Computed values

r2SCAN meta-GGA gives Sc4PSe3 in Cmmm an interband contribution to ε2 at 3 eV of 4.6 and an interband contribution to ε2 at 5 eV of 9.4. r2SCAN meta-GGA predicts that NbMoRhIr in Pmmm has a heat of formation of -0.40 eV atom⁻¹. r2SCAN meta-GGA gives tetragonal Sc2AuZn2 in I4mm a bulk modulus B of 96 GPa. r2SCAN + SOC predicts that Cs3Hg2CdF9 in P-3m1 has a hole-band spin splitting of 0.00 meV, a valence-band spin-splitting strength αv of 0.00 eV Å, a conduction band spin-splitting energy of 0.00 meV and a conduction-band spin-splitting coefficient α of 0.00 eV Å. r2SCAN meta-GGA gives orthorhombic BaIr2Si2 in Fddd an unscreened free-carrier plasma energy ħω_p of 2.80 eV, a minimum Drude plasma frequency over polarization directions of 2.73 eV, a lowest plasmon energy of 12.83 eV, a solar energy absorption of an opaque layer of 54 %, a visible light transmission (VLT) through a 10 nm film of 39 % and a hyperbolic bandwidth of 0.00 eV. HSE06 hybrid DFT gives cubic PtSbAs in P213 a computed smallest direct gap of 0.78 eV, a computed band gap with SOC of 0.36 eV and a computed minimum vertical band gap in the presence of SOC of 0.80 eV. r2SCAN+rVV10 predicts that rhombohedral NaAcTe2 in R-3m has an energy separation ΔE to the next valence band of 0.07 eV. r2SCAN+rVV10 gives tetragonal BiSn4Te3 in I4/mmm a volume of 31.3 A^3/atom. r2SCAN+U gives orthorhombic BaYbCo4O7 in Pna21 an energy above hull (E_hull) of 1 meV atom⁻¹ and a density ρ of 6.26 g/cm³. r2SCAN+U gives FeHfF6 in Immm a Fe 3d orbital occupancy per atom of 6.1, a centre of gravity of the occupied Fe 3d states with respect to the top of the valence band of -3.33 eV, a Hf 5d orbital occupancy per atom of 1.4, a centre of gravity of the occupied Hf 5d states with respect to the top of the valence band of -6.37 eV, a F 2p orbital occupancy per atom of 5.6 and a centre of gravity of the occupied F 2p states with respect to the top of the valence band of -5.47 eV. r2SCAN meta-GGA predicts that tetragonal CrNi14Ge in P4/mmm has a magnetic moment at the Cr site of -2.68 Bohr magnetons. r2SCAN meta-GGA predicts that the 121Sb Mössbauer spectrum of tetragonal CuAu6Sb in P4/mmm has a Sb Mössbauer shift δ (w.r.t. InSb) of -3.13 mm/s, a Sb quadrupole coupling constant of -5.59 mm/s, an electric field gradient Vzz at Sb of 12.8 ×10²¹ V/m² and an antimony electric field gradient (EFG) asymmetry parameter of 0.00. r2SCAN+rVV10 predicts that C14H8Cl4N2OS in P-1 has an electron effective mass at 9° from the normal to the bc plane of 3.2 m_0 and an effective electron mass along a direction 9° from [010] of 20 m_0. r2SCAN meta-GGA gives rhombohedral Sr3YPt8 in R3m a resistivity × MFP, worst axis of 12.6 ×10⁻¹⁶ Ω m². r2SCAN+rVV10 predicts that monoclinic Rb2Hg3Br8 in C2/m has an energy above hull (E_hull) of 41 meV atom⁻¹, an atomisation energy per atom of 2.19 eV atom⁻¹, a density ρ of 4.98 g/cm³ and an E_form (SOC) of -0.971 eV atom⁻¹. r2SCAN + SOC predicts that monoclinic RbCaZnBr5 in C2/c has a hole-band spin splitting of 0.00 meV, a valence-band spin-splitting strength αv of 0.00 eV Å, a conduction band spin-splitting energy of 0.00 meV and a conduction-band spin-splitting coefficient α of 0.00 eV Å. r2SCAN meta-GGA gives orthorhombic PbLuCuSeS2 in Cmcm an electric field gradient Vzz at Pb of 12.9 ×10²¹ V/m², a lead electric field gradient (EFG) asymmetry parameter of 0.18, an electric field gradient Vzz at Lu of 5.01 ×10²¹ V/m², a lutetium electric field gradient (EFG) asymmetry parameter of 0.88, an absolute value of the nuclear quadrupole coupling constant of lutetium of 423 MHz and a highest-frequency Lu NQR line of 83.2 MHz. r2SCAN meta-GGA predicts that hexagonal Hf3Rh2CuAl3 in P-62m has a mean net atomic charge of Hf from Bader analysis of 1.59 e, a mean net atomic charge of Rh from Bader analysis of -2.52 e, a mean net atomic charge of Cu from Bader analysis of -2.63 e and a mean net atomic charge of Al from Bader analysis of 0.97 e. r2SCAN meta-GGA gives orthorhombic Pd6Cu5Sb in Cmmm an ωp of 4.81 eV, a r.m.s. Fermi speed of 6.60 ×10⁵ m/s, a ρλ of 14.8 ×10⁻¹⁶ Ω m², a lowest free-carrier plasma energy of 4.06 eV, a maximum plasma energy ħω_p of 5.63 eV and a ρλ product along the best axis of 11.5 ×10⁻¹⁶ Ω m². r2SCAN+rVV10 shifted to the HSE06 gap predicts that CH2HgN5 in P21/c has a n at 589 nm along the indicatrix axis 16° from the crystallographic c axis of 1.70, a refractive index for 589 nm light polarised at an angle of 30° to the a-axis of 2.03 and a b-axis refractive index at 589 nm of 2.13. r2SCAN+U gives monoclinic Li4Cr3VO8 in P2/m a magnetic moment of 0.00 μ_B/atom. r2SCAN+U predicts that Na4CoRh3O8 in R-3m has an energy above hull (E_hull) of 7 meV atom⁻¹ and a density ρ of 5.87 g/cm³. r2SCAN+U gives monoclinic Cu2PdF8 in P21/c a maximum integrated spin magnetization within an atomic sphere of 0.78 Bohr magnetons, an average spin splitting in the highest 1 eV of occupied states of 0.012 eV and an avg. spin splitting (CBM to CBM + 1 eV) of 0.003 eV. r2SCAN meta-GGA gives monoclinic Sr2CdReO6 in C2/m a heat of formation of -2.32 eV atom⁻¹.